Computed values

With HSE06, we obtain for a (110) thin film of ScRbCs2F6 (roughly 13 angstroms thick, using the ordered phase's crystallographic axes, outermost fluorine atoms replaced by hydrogen) a computed lowest direct band-gap energy E_dir of 4.026 eV.

Calculations on GaCa2Sr in P4/mmm, tetragonal with PBEsol yield a Debye characteristic temperature from elastic data of 223.6 K.

Calculations on a (101)-oriented surface of Sn2Co in I4/mcm, tetragonal (10.2 Å slab) with PBEsol yield a vacuum work function of 4.38 eV.

With r2SCAN+rVV10, we obtain for a substitutional Mg impurity (MgFe) in α-Fe (1 out of 32) a substitution energy of 1.00 eV.